| Formula | Space group | Case | Theory | Result | lab value |
|---|---|---|---|---|---|
| Ba$_2$Bi$_3$ | Immm, No. 71 | - | GGA-PBEsol | electrical resistivity at 300 K 84.0 micro-ohm cm | - |
| Tl$_2$GeF$_6$ (thallium hexafluorogermanate) | Fm$\bar{3}$m, No. 225 | - | r2SCAN meta-GGA | static ε$_r$ 13.8 | - |
| AlS$_4$ | I4$_1$/amd, No. 141 | - | r2SCAN meta-GGA | theoretical density 2.05 g/cc; E$_{compound}$ − E$_{competing}$ phases 262 meV/atom; cohesive energy E$_c$ 3.44 eV per atom; electronic density of states at the Fermi level N(E$_F$) 0.43 per eV per atom | - |
| eringaite (calcium scandium silicate) | - | - | r2SCAN meta-GGA | total magnetic moment per atom 0.00 μB per atom | - |
| GeTe (germanium telluride) | Pmn2$_1$, No. 31 | - | optB86b-vdW | theoretical density 6.10 g/cc; E$_{compound}$ − E$_{competing}$ phases 10 meV/atom | GeTe (R3m): density = 6.14 g/cm³ |
| CsScSe$_2$ | R$\bar{3}$m, No. 166 | gap: own, wavelength: 589, thickness: 500 | r2SCAN+rVV10 with independent particles and r2SCAN+rVV10's gap | independent-particle electronic dielectric constant 6.45 | - |
| Ga$_4$P$_4$S$_{13}$Se$_3$ | P1, No. 1 | - | r2SCAN+rVV10 | average electron effective mass 0.89 mₑ | - |
| CaSr$_2$ | Pnma, No. 62 | - | HSE06 hybrid DFT | formation energy 0.01 eV per atom | - |